Computed values

compound; system; functional; remark; valence band maximum relative to the vacuum above (at 0.12 of the way from Γ to K) [eV]; share of the valence band maximum on layer 1 from the bottom [%]; share of the valence band maximum on layer 2 from the bottom [%]; conduction band minimum relative to the vacuum above (at M) [eV]; share of the conduction band minimum on layer 1 from the bottom [%]; share of the conduction band minimum on layer 2 from the bottom [%]
antiparallel bilayer of GaSe-type GaTe in AbbA CbbC stacking; stacking written from the bottom layer up, anion sites capitalized; HSE06 on r2SCAN+rVV10 geometries; not checked against measurements; -5.320; 50; 50; -3.645; 50; 50